[r2SCAN ΔSCF on HSE06 geometries] SiO2/Si0.75Ge0.25(001) system with the in-plane lattice parameter fixed to that of Si, Ge atom (bonded to 3 Si at 2.39 to 2.47 Å; 2.0 Å from the defect's centre; 6.6 Å into the Si0.75Ge0.25 from the interface) at a Ge vacancy (charge -1; spin moment 1 μB; 7.7 Å into the Si0.75Ge0.25 from the interface) in a stack (remark: atoms' shifts narrowly missed their lab check; one small model of the interface; the alloy is an ordered stand-in; the mean of any spin-split line): core-level Ge 2p binding-energy shift (relative to the mean line inside the Si0.75Ge0.25 without the defect) = -0.76 eV
[PBEsol ΔSCF on HSE06 geometries] SiO2 on strain-free, (001)-oriented Si0.25Ge0.75, Ge atom (bonded to 2 Si at 2.45 to 2.46 Å and 1 Ge at 2.54 Å; 0.0 Å from the defect's centre; 0.7 Å into the Si0.25Ge0.75 from the interface) at a Ge dangling bond (backed by two Si and one Ge) (charge -1; 0.7 Å into the Si0.25Ge0.75 from the interface) in a stack (remark: atoms' shifts narrowly missed their lab check; one small model of the interface; the alloy is an ordered stand-in): core-level Ge 2p binding-energy shift (relative to the mean line inside the Si0.25Ge0.75 without the defect) = -1.01 eV, initial-state part of the Ge 2p shift (relative to the mean line inside the Si0.25Ge0.75 without the defect) = -1.18 eV, final-state (screening) part of the Ge 2p shift (relative to the mean line inside the Si0.25Ge0.75 without the defect) = 0.17 eV